hexagonal Mn₆Sn₂B (P-62m); r2SCAN; density: 7.16 g/cm³; energy above competing phases: 106 meV/atom; cohesive energy: 3.60 eV/atom; states at Fermi level: 0.43 per eV per atom
orthorhombic BaIn₂Te₄ (Cccm); r2SCAN+rVV10; shear modulus: 12 GPa; Young's modulus: 32 GPa
trigonal SnSbSe₂S₂ (P-3m1); r2SCAN+rVV10; shear modulus: 18 GPa; Young's modulus: 46 GPa
MgZnAl2As2Te2 (P-421m); r2SCAN; formation energy: -0.64 eV per atom